DFT results

According to r2SCAN, La2Cu in Cmcm has an interband imaginary permittivity ε″ at 0.5 eV of 84, an interband imaginary permittivity ε″ at 0.75 eV of 55, an interband imaginary permittivity ε″ at 1 eV of 42, an interband imaginary permittivity ε″ at 1.25 eV of 34, an interband imaginary permittivity ε″ at 1.5 eV of 29 and an interband imaginary permittivity ε″ at 2 eV of 19.

According to r2SCAN, pyrite-type PbO$_{2}$ in Pa$\bar{3}$ has an interband imaginary permittivity ε″ at 0.5 eV of 5.5, an interband imaginary permittivity ε″ at 0.75 eV of 5.9, an interband imaginary permittivity ε″ at 1 eV of 4.3, an interband imaginary permittivity ε″ at 1.25 eV of 4.1, an interband imaginary permittivity ε″ at 1.5 eV of 2.9 and an interband imaginary permittivity ε″ at 2 eV of 2.7.

According to r2SCAN, Sc$_{4}$AuIn$_{3}$ in P4/mmm has an interband imaginary permittivity ε″ at 3 eV of 12 and an interband imaginary permittivity ε″ at 5 eV of 11.

According to r2SCAN, TaNb$_{4}$Ga$_{3}$ in I4/mcm has an interband imaginary permittivity ε″ at 3 eV of 19 and an interband imaginary permittivity ε″ at 5 eV of 9.5.

According to r2SCAN, C15 UOs$_{2}$ has an interband imaginary permittivity ε″ at 0.5 eV of 119, an interband imaginary permittivity ε″ at 0.75 eV of 81, an interband imaginary permittivity ε″ at 1 eV of 73, an interband imaginary permittivity ε″ at 1.25 eV of 70, an interband imaginary permittivity ε″ at 1.5 eV of 47 and an interband imaginary permittivity ε″ at 2 eV of 29.

At the r2SCAN level, HfPd$_{8}$Ga$_{2}$ in C2/m shows an interband imaginary permittivity ε″ at 3 eV of 14 and an interband imaginary permittivity ε″ at 5 eV of 7.4.

At the r2SCAN level, ZrCu3Zn2 in P63/mmc shows an interband imaginary permittivity ε″ at 3 eV of 12 and an interband imaginary permittivity ε″ at 5 eV of 7.7.

At the r2SCAN level, TaPd5Pt6 in Immm shows an interband imaginary permittivity ε″ at 0.5 eV of 142, an interband imaginary permittivity ε″ at 0.75 eV of 90, an interband imaginary permittivity ε″ at 1 eV of 60, an interband imaginary permittivity ε″ at 1.25 eV of 44, an interband imaginary permittivity ε″ at 1.5 eV of 34 and an interband imaginary permittivity ε″ at 2 eV of 26.

At the r2SCAN level, Sr2Ag3 in Cmcm shows an interband imaginary permittivity ε″ at 0.5 eV of 49, an interband imaginary permittivity ε″ at 0.75 eV of 26, an interband imaginary permittivity ε″ at 1 eV of 22, an interband imaginary permittivity ε″ at 1.25 eV of 23, an interband imaginary permittivity ε″ at 1.5 eV of 16 and an interband imaginary permittivity ε″ at 2 eV of 10.

According to r2SCAN+U, MnRh2O6 in P42/mnm has an interband imaginary permittivity ε″ at 3 eV of 7.6 and an interband imaginary permittivity ε″ at 5 eV of 9.1.

According to r2SCAN, Ag$_{2}$CuInSe$_{4}$ in I$\bar{4}$2m has an interband imaginary permittivity ε″ at 3 eV of 7.1 and an interband imaginary permittivity ε″ at 5 eV of 6.8.

According to r2SCAN+rVV10, CoPtTe$_{4}$ in C2/m has an interband imaginary permittivity ε″ at 3 eV of 12 and an interband imaginary permittivity ε″ at 5 eV of 6.8.

According to r2SCAN, LaAsS in Pnma has an interband imaginary permittivity ε″ at 3 eV of 7.3 and an interband imaginary permittivity ε″ at 5 eV of 10.

According to r2SCAN, Sr$_{2}$Ni$_{2}$In in Cmmm has an interband imaginary permittivity ε″ at 0.5 eV of 49, an interband imaginary permittivity ε″ at 0.75 eV of 30, an interband imaginary permittivity ε″ at 1 eV of 25, an interband imaginary permittivity ε″ at 1.25 eV of 21, an interband imaginary permittivity ε″ at 1.5 eV of 19 and an interband imaginary permittivity ε″ at 2 eV of 15.

At the r2SCAN level, Y$_{2}$Au$_{3}$Sn$_{2}$ in R$\bar{3}$m shows an interband imaginary permittivity ε″ at 0.5 eV of 70, an interband imaginary permittivity ε″ at 0.75 eV of 40, an interband imaginary permittivity ε″ at 1 eV of 37, an interband imaginary permittivity ε″ at 1.25 eV of 32, an interband imaginary permittivity ε″ at 1.5 eV of 28 and an interband imaginary permittivity ε″ at 2 eV of 25.

According to r2SCAN, Y$_{6}$Ge$_{2}$Se$_{3}$S in C2/m has an interband imaginary permittivity ε″ at 0.5 eV of 5.7, an interband imaginary permittivity ε″ at 0.75 eV of 3.0, an interband imaginary permittivity ε″ at 1 eV of 2.3, an interband imaginary permittivity ε″ at 1.25 eV of 3.7, an interband imaginary permittivity ε″ at 1.5 eV of 5.8 and an interband imaginary permittivity ε″ at 2 eV of 8.0.

According to r2SCAN, CaPd2Ga3 in P6/mmm has an interband imaginary permittivity ε″ at 3 eV of 6.9 and an interband imaginary permittivity ε″ at 5 eV of 6.3.

At the r2SCAN level, WMoSi$_{4}$ in P4/mmm shows an interband imaginary permittivity ε″ at 0.5 eV of 2.4, an interband imaginary permittivity ε″ at 0.75 eV of 2.0, an interband imaginary permittivity ε″ at 1 eV of 2.6, an interband imaginary permittivity ε″ at 1.25 eV of 4.0, an interband imaginary permittivity ε″ at 1.5 eV of 7.0 and an interband imaginary permittivity ε″ at 2 eV of 7.1.

According to r2SCAN, YZrSi$_{2}$ in Amm2 has an interband imaginary permittivity ε″ at 0.5 eV of 32, an interband imaginary permittivity ε″ at 0.75 eV of 28, an interband imaginary permittivity ε″ at 1 eV of 20, an interband imaginary permittivity ε″ at 1.25 eV of 21, an interband imaginary permittivity ε″ at 1.5 eV of 18 and an interband imaginary permittivity ε″ at 2 eV of 16.

According to r2SCAN+rVV10, La$_{4}$GeSiSe$_{2}$ in Imma has an interband imaginary permittivity ε″ at 0.5 eV of 23, an interband imaginary permittivity ε″ at 0.75 eV of 16, an interband imaginary permittivity ε″ at 1 eV of 14, an interband imaginary permittivity ε″ at 1.25 eV of 12, an interband imaginary permittivity ε″ at 1.5 eV of 12 and an interband imaginary permittivity ε″ at 2 eV of 7.6.

According to r2SCAN, SrPd$_{2}$GaAl in P4/nmm has an interband imaginary permittivity ε″ at 0.5 eV of 90, an interband imaginary permittivity ε″ at 0.75 eV of 62, an interband imaginary permittivity ε″ at 1 eV of 39, an interband imaginary permittivity ε″ at 1.25 eV of 27, an interband imaginary permittivity ε″ at 1.5 eV of 19 and an interband imaginary permittivity ε″ at 2 eV of 9.3.

At the r2SCAN+rVV10 level, Y$_{4}$SnSb$_{3}$ in Pm$\bar{3}$m shows an interband imaginary permittivity ε″ at 0.5 eV of 31, an interband imaginary permittivity ε″ at 0.75 eV of 23, an interband imaginary permittivity ε″ at 1 eV of 13, an interband imaginary permittivity ε″ at 1.25 eV of 11, an interband imaginary permittivity ε″ at 1.5 eV of 10 and an interband imaginary permittivity ε″ at 2 eV of 8.7.

According to r2SCAN+rVV10, gamma-PtBi$_{2}$ has an interband imaginary permittivity ε″ at 0.5 eV of 83, an interband imaginary permittivity ε″ at 0.75 eV of 43, an interband imaginary permittivity ε″ at 1 eV of 47, an interband imaginary permittivity ε″ at 1.25 eV of 45, an interband imaginary permittivity ε″ at 1.5 eV of 34 and an interband imaginary permittivity ε″ at 2 eV of 32.

At the r2SCAN level, SrCaAg4In2 in R-3m shows an interband imaginary permittivity ε″ at 0.5 eV of 61, an interband imaginary permittivity ε″ at 0.75 eV of 45, an interband imaginary permittivity ε″ at 1 eV of 27, an interband imaginary permittivity ε″ at 1.25 eV of 14, an interband imaginary permittivity ε″ at 1.5 eV of 10 and an interband imaginary permittivity ε″ at 2 eV of 6.4.